| compound | system | method | remark | E_seg(9→3), site below a dimer row, negative = favourable [eV] |
|---|---|---|---|---|
| otherwise bare Si(001)-2×1 surface with a full top layer of As atoms | neutral Pb atom on Si's site, lateral cell area of 2.36 nm² | rev-vdW-DF2//r²SCAN+rVV10 | r2SCAN+rVV10 missed its lab check; includes a rearrangement of the surface | 0.28 |